CsZnMnCl$_{5}$ in C2/c, monoclinic | r2SCAN+U+rVV10 | 3p-projected electron count per Cl site in the occupied bands 5.7 | chlorine 3p band centre (filled states only, valence band top at zero) -1.94 eV
SrPd$_{2}$Sb in R$\bar{3}$m, rhombohedral | r2SCAN | 4d-projected electron count per Pd site in the occupied bands 9.5 | DOS-weighted average of E − E$_{F}$ over occupied Pd 4d states -2.94 eV | 5s-projected electron count per Sb site in the occupied bands 1.6 | DOS-weighted average of E − E$_{F}$ over occupied Sb 5s states -9.99 eV | 5p-projected electron count per Sb site in the occupied bands 3.9 | DOS-weighted average of E − E$_{F}$ over occupied Sb 5p states -3.23 eV
Ni$_{5}$RhGe$_{2}$ in Pbam, orthorhombic | r2SCAN | 4p-projected electron count per Ge site in the occupied bands 2.9 | DOS-weighted average of E − E$_{F}$ over occupied Ge 4p states -4.95 eV
YPd9Sn2 in P4/mmm | r2SCAN | 4d-projected electron count per Y site in the occupied bands 2.0 | DOS-weighted average of E − E$_{F}$ over occupied Y 4d states -2.79 eV | 4d-projected electron count per Pd site in the occupied bands 9.4 | DOS-weighted average of E − E$_{F}$ over occupied Pd 4d states -2.76 eV | 5s-projected electron count per Sn site in the occupied bands 1.4 | DOS-weighted average of E − E$_{F}$ over occupied Sn 5s states -7.62 eV
CsTlSc$_{2}$S$_{4}$ in P$\bar{6}$m2, hexagonal | r2SCAN | 5p-projected electron count per Cs site in the occupied bands 5.9 | cesium 5p band centre (filled states only, valence band top at zero) -9.07 eV | 6s-projected electron count per Tl site in the occupied bands 1.8 | thallium 6s band centre (filled states only, valence band top at zero) -4.46 eV | 6p-projected electron count per Tl site in the occupied bands 0.9 | 3d-projected electron count per Sc site in the occupied bands 1.6
Cs$_{3}$PaU$_{2}$Se$_{6}$ in C2/m, monoclinic | r2SCAN+rVV10 | 5f-projected electron count per U site in the occupied bands 3.1 | DOS-weighted average of E − E$_{F}$ over occupied U 5f states -0.95 eV | 4p-projected electron count per Se site in the occupied bands 4.7 | DOS-weighted average of E − E$_{F}$ over occupied Se 4p states -3.80 eV
Ba$_{3}$YScS$_{6}$ in R$\bar{3}$c, rhombohedral | r2SCAN+rVV10 | 5p-projected electron count per Ba site in the occupied bands 6.0 | barium 5p band centre (filled states only, valence band top at zero) -11.75 eV | 4d-projected electron count per Y site in the occupied bands 1.8 | 3d-projected electron count per Sc site in the occupied bands 1.7 | 3p-projected electron count per S site in the occupied bands 5.1 | sulfur 3p band centre (filled states only, valence band top at zero) -1.47 eV
K$_{3}$H$_{2}$At$_{3}$ in P$\bar{1}$, triclinic | r2SCAN+rVV10 | 3p-projected electron count per K site in the occupied bands 6.0 | potassium 3p band centre (filled states only, valence band top at zero) -12.75 eV | 1s-projected electron count per H site in the occupied bands 1.0 | hydrogen 1s band centre (filled states only, valence band top at zero) -5.89 eV | 6p-projected electron count per At site in the occupied bands 5.7 | astatine 6p band centre (filled states only, valence band top at zero) -0.58 eV
LiTiCoH$_{6}$ in F$\bar{4}$3m, cubic | r2SCAN | 3d-projected electron count per Ti site in the occupied bands 2.8 | titanium 3d band centre (filled states only, valence band top at zero) -2.53 eV | 3d-projected electron count per Co site in the occupied bands 8.0 | cobalt 3d band centre (filled states only, valence band top at zero) -3.31 eV | 1s-projected electron count per H site in the occupied bands 1.3 | hydrogen 1s band centre (filled states only, valence band top at zero) -5.84 eV
SrMnIrP$_{2}$ in I$\bar{4}$m2, tetragonal | r2SCAN | 3d-projected electron count per Mn site in the occupied bands 5.8 | DOS-weighted average of E − E$_{F}$ over occupied Mn 3d states -2.57 eV | 5d-projected electron count per Ir site in the occupied bands 8.1 | DOS-weighted average of E − E$_{F}$ over occupied Ir 5d states -3.80 eV | 3p-projected electron count per P site in the occupied bands 4.0 | DOS-weighted average of E − E$_{F}$ over occupied P 3p states -4.30 eV
Cs$_{2}$CuF$_{8}$ in C2/m, monoclinic | r2SCAN | 5p-projected electron count per Cs site in the occupied bands 6.0 | cesium 5p band centre (filled states only, valence band top at zero) -4.99 eV | 3d-projected electron count per Cu site in the occupied bands 8.6 | copper 3d band centre (filled states only, valence band top at zero) -4.25 eV | 2p-projected electron count per F site in the occupied bands 5.4 | fluorine 2p band centre (filled states only, valence band top at zero) -2.57 eV
C$_{14}$H$_{14}$ClN$_{3}$O in P$\bar{1}$, triclinic | r2SCAN+rVV10 | 2p-projected electron count per N site in the occupied bands 3.7 | nitrogen 2p band centre (filled states only, valence band top at zero) -6.50 eV | 3p-projected electron count per Cl site in the occupied bands 5.7 | chlorine 3p band centre (filled states only, valence band top at zero) -1.57 eV
C$_{16}$H$_{6}$Cl$_{14}$Si$_{2}$ in P$\bar{1}$, triclinic | r2SCAN+rVV10 | 3p-projected electron count per Si site in the occupied bands 1.9 | 2p-projected electron count per C site in the occupied bands 3.0 | 1s-projected electron count per H site in the occupied bands 0.7 | hydrogen 1s band centre (filled states only, valence band top at zero) -5.41 eV | 3p-projected electron count per Cl site in the occupied bands 5.2 | chlorine 3p band centre (filled states only, valence band top at zero) -3.08 eV
BaRhGa$_{2}$ in Cmcm, orthorhombic | r2SCAN | 5p-projected electron count per Ba site in the occupied bands 5.9 | DOS-weighted average of E − E$_{F}$ over occupied Ba 5p states -13.79 eV | 4d-projected electron count per Rh site in the occupied bands 8.5 | DOS-weighted average of E − E$_{F}$ over occupied Rh 4d states -2.37 eV | 4s-projected electron count per Ga site in the occupied bands 1.2 | DOS-weighted average of E − E$_{F}$ over occupied Ga 4s states -6.45 eV
Sc$_{5}$Mg$_{2}$RhPt$_{2}$ in P4/mbm, tetragonal | r2SCAN | 3d-projected electron count per Sc site in the occupied bands 1.9 | DOS-weighted average of E − E$_{F}$ over occupied Sc 3d states -1.99 eV | 4d-projected electron count per Rh site in the occupied bands 8.5 | DOS-weighted average of E − E$_{F}$ over occupied Rh 4d states -2.71 eV | 5d-projected electron count per Pt site in the occupied bands 9.0 | DOS-weighted average of E − E$_{F}$ over occupied Pt 5d states -3.94 eV
Tl-2212 (Tl$_{2}$Ba$_{2}$CaCu$_{2}$O$_{8}$) | r2SCAN+U | 3d-projected electron count per Cu site in the occupied bands 9.3 | DOS-weighted average of E − E$_{F}$ over occupied Cu 3d states -3.84 eV | 2p-projected electron count per O site in the occupied bands 5.1 | DOS-weighted average of E − E$_{F}$ over occupied O 2p states -2.63 eV